Task: estimate the r2SCAN result for InN (space group P6_3mc) doped with 8.9×10²⁰ cm⁻³ of Si replacing 2.78% of the In atoms (periodically repeated neutral impurity with 3m point symmetry, at the pure host's r2SCAN lattice constants) (remark: not checked against measurements).
Answer: mean nearest-neighbor distance of Si 1.813 Å, shortest nearest-neighbor distance of Si 1.805 Å, longest nearest-neighbor distance of Si 1.816 Å, displacement of Si from the lattice site 0.01 Å and mean nearest-neighbor distance of the replaced atom in the undoped host 2.163 Å

Q: What does r2SCAN+rVV10 give for the reaction Ti-O + CH3OH → Ti-OCH3 + H-O of one molecule with one Ti-O bond in TiO2 in the amorphous state (at one 1.93 Å Ti–O bond picked for a low product, with the attacked Ti bonded to 5 O, and the leaving O to 2 Ti at 155° to the bond, before the molecule arrives) (remark: a learned potential made the glass)?
A: The Bader charge of the attacked Ti is 2.32 e and the Bader charge of the leaving O is -1.10 e.

Task: estimate the binary-encounter-Bethe (BEB) theory on G0W0 levels//ωB97X-D3(BJ) result for gaseous MoCl4Br (name: bromotetrachloromolybdenum) (remark: not checked against measurements).
Answer: peak total electron-impact ionization cross section 22.8 Å² and electron energy at the peak of the ionization cross section 68 eV

Task: estimate the PBEsol ΔSCF on r2SCAN+rVV10 geometries result for a surface O atom (bonded to 2 Sn, and to Zn of the adsorbate; 0.7 Å below the adsorbate-free surface's top heavy atom) beside the adsorbed product of the step O-ZnEt* + H2O → O-Zn(OH)* + C2H6 (earlier: ZnEt2 binds at O-H and loses Et as C2H6) on rutile SnO2(110) bearing terminal and bridging OH at 4.7 and 4.7 nm⁻² respectively (coverage 0.78 × 10¹⁴ cm⁻²) (remark: its lab check passed, but had no case like this; the product may have lower forms).
Answer: core-level O 1s binding energy (from the vacuum level of the adsorbate-free surface, calibrated to one measured line) 536.14 eV and core-level O 1s binding-energy shift (relative to the substrate's own line) 0.20 eV

Q: What does r2SCAN give for Ni on B's site in BN (space group F-43m) (net spin 2 μB at charge +1 and 3 μB at charge 0) (remark: such energies were too low in their lab check)?
A: The vertical emission energy if radiative (electron capture at charge +1) is 4.54 eV and the vertical photoionization energy (hole release from charge +1) is 0.46 eV.

Task: estimate the r2SCAN result for an O atom (bonded to 2 In and 2 Zn; 3.04 Å from the defect) at an O vacancy (charge +2; the missing O was bonded to 2 In and 1 Zn; nearest metals In at 2.3 Å, In at 2.5 Å, Zn at 2.8 Å, Ga at 2.9 Å and Ga at 3.0 Å) in In-Ga-Zn oxide (amorphous, 2:1:3 metal atomic ratio) (remark: such values missed their lab check; a learned potential made the glass).
Answer: quadrupole coupling C_Q of ¹⁷O 3.86 MHz and field-gradient asymmetry η 0.49

Q: What does harmonic transition-state theory on rev-vdW-DF2 give for the reaction Rh(EtCp)(cod)* → Rh(cyclo[C(CHCH3)CHCHCHCH])(cod)* + H* on Rh(211) precovered with 11.2 H per nm² (1.78 nm² cell, cod: 1,5-cyclooctadiene) (remark: this method missed its lab check on clean surfaces' barriers; may be too fast, as any rise to the separated fragments isn't counted)?
A: The log10 of the reaction probability per collision from the gas (300 °C, if the layer doesn't block it) is 0.0.

Q: What does HISS give for a near-interfacial O vacancy in the Al2O3/GaAs(001) heterostructure (As-terminated substrate) (4.0 Å into the amorphous Al2O3 from interface 1, the upper As-terminated (001) face of GaAs against Al2O3, at a site bonded to 3 Al, Fermi level at the VBM of GaAs, against O2 molecules) (remark: one site in one model; not converged with the cell's size; a lower structure may be missing; not checked against measurements)?
A: The formation energy (charge +2) is 4.74 eV.